DFT results

We ran DFT-r2SCAN on Hf$_2$SnB$_3$ (#164) and found that its heat of formation is -0.81 eV/atom.
When T′-La2CuO4 (I4/mmm) is calculated with DFT-r2SCAN, the shear modulus μ is 65 GPa and the Young modulus is 169 GPa. When La2CuO4 (Cmce) is measured, the shear modulus is 62.92 GPa (ceramic, corrected to zero porosity) and the Young's modulus is 161.1 GPa (ceramic, corrected to zero porosity).
We ran G0W0@r²SCAN on orthorhombic V$_2$O$_5$ (#59) and found that its calculated difference between the direct and fundamental G0W0 band gaps without excitonic effects is 0.32 eV.
When W$_4$PoO$_{15}$ (#2) is calculated with r²SCAN+U, the shear modulus μ is 63 GPa and the Young modulus is 139 GPa.
We ran DFT-HSE06 on YMg$_2$Au (#63) and found that its calculated bandgap energy is 0.00 eV.
When the (111) surface of TiVCo2SnBi (P-4m2) (no spin) is calculated with DFT-r2SCAN, the surface energy is 1.96 J/m2.
We ran DFT-HSE06 on CaSc$_7$V$_7$O$_{28}$(SO$_4$) (#8) and found that its mean atomic volume is 11.8 A^3/atom.
When Hf$_2$Ta$_6$N$_9$ (#187) is calculated with DFT-r2SCAN, the mean atomic volume is 11.7 A^3/atom.
We ran RPBE on the (111) surface of Pd2In3Sn (Pn-3m) (slab: large) (remark: relaxed again to a volume 8% larger than its try's) and found that its RPBE-calculated carbon adsorption energy ΔE_C* is 4.48 eV, its DFT-RPBE CH$_3$ adsorption energy is 0.85 eV and its ΔE_C* − ΔE_CH$_3$* from RPBE is 3.63 eV.
When Ag$_2$CdGeS$_4$ (#82) is calculated with r²SCAN+rVV10, the shear modulus μ is 12 GPa and the Young modulus is 35 GPa.
We ran DFT-r2SCAN on the (010) surface of OsSi2P4 (Cm) and found that its workfunction is 5.16 eV.
We ran r²SCAN+U on Sr$_2$AlV$_2$O$_9$ (#11) and found that its shear modulus μ is 33 GPa and its Young modulus is 81 GPa.
We ran r²SCAN+rVV10 on CsPt$_2$In$_3$ (#129) and found that its total magnetic moment per atom is 0.00 μB per atom.
When GdBi$_{15}$Te$_{15}$Se$_{16}$S (#1) is calculated with r²SCAN+rVV10 (remark: the magnetic order is undecided), the largest atomic magnetic moment is 7.00 Bohr magnetons, the spontaneous magnetization is 0.05 T and the ferromagnetic stabilization energy relative to the lowest competing magnetic order is 0.0 meV per magnetic atom.
When H$_\text{i}$ in KErSi$_2$O$_6$ (#15) is calculated with r²SCAN, against HSE06's band edges (remark: 4f levels left out), the donor depth below E$_c$ is 2.26 eV, the defect acceptor level above the valence band edge is 4.62 eV, the deepest defect transition level, from the nearer of the VBM and CBM is 2.26 eV and the defect formation energy of the +1 hydrogen interstitial at the valence band edge with respect to gaseous H$_2$ is -2.15 eV.
When Na$_3$AlO$_2$(O$_2$) (#74) is calculated with DFT-r2SCAN, the mean atomic volume is 14.6 A^3/atom.
We ran DFT-r2SCAN on the ZnAl$_6$SiP$_8$ (10-10) surface (#156) and found that its surface energy is 0.93 J/m2.
We ran r²SCAN+rVV10 on LiMgMnIn14As16 (Fmm2) and found that its shear modulus μ is 25 GPa and its Young modulus is 66 GPa.
We ran DFT-HSE06 on ZnIn$_2$TiN$_4$ (#31) and found that its mean atomic volume is 13.7 A^3/atom.
When Tc3CoGe4 (R3) is calculated with DFT-r2SCAN, the total magnetic moment per atom is 0.00 μB per atom.
We ran DFT-r2SCAN on CsBaSr2Ge4 (Pmmn) and found that its bulk elastic modulus is 25 GPa.
We ran DFT-r2SCAN on KSbO$_3$ (#148) and found that its shear modulus μ is 37 GPa and its Young modulus is 95 GPa.
When CsLaY$_2$F$_{10}$ (#139) is calculated with r²SCAN+rVV10, the total magnetic moment per atom is 0.00 μB per atom.
We ran DFT-r2SCAN on W2MoGa (P4/nmm) and found that its mean atomic volume is 15.5 A^3/atom.
We ran DFT-r2SCAN on HfTi$_4$C$_4$As (#187) and found that its total magnetic moment per atom is 0.00 μB per atom.
When the B$_4$As$_3$S$_4$ (0001) surface (#147) is calculated with r²SCAN+rVV10, the surface energy is 0.14 J/m2.
We ran r²SCAN+rVV10 on the ZrTe (110) surface (#109) and found that its surface energy is 1.35 J/m2.
We ran RPBE on the LaCeSn$_6$ (111) surface (#225) (slab: large) and found that its RPBE-calculated hydrogen adsorption energy ΔE_H* is 0.44 eV, its DFT-RPBE CO adsorption energy is -0.48 eV and its ΔE_H* − ΔE_CO* from RPBE is 0.92 eV.
When ZnNiMnO4 (Imma) is calculated with r²SCAN+U, the shear modulus μ is 72 GPa and the Young modulus is 192 GPa.
We ran r²SCAN+rVV10 on KSr$_2$YPtZn$_3$ (#156) and found that its Wulff-averaged surface energy is 0.45 J/m2, its dominant facet family's share of the equilibrium crystal shape (ECS) area is 59 %, its particle flatness (Wulff model) is 3, its equilibrium crystal shape (ECS) elongation is 1, its ECS sphericity is 0.76 and its energy of formation of a 5 nm nanocrystal is -0.301 eV/atom.
When Ti$_2$GeF$_{12}$ (#148) (without spin polarization) is calculated with r²SCAN+U+rVV10, the heat of formation is -3.24 eV/atom.
We ran DFT-r2SCAN on NiHf$_7$O$_{16}$ (#15) and found that its shear modulus μ is 72 GPa and its Young modulus is 185 GPa.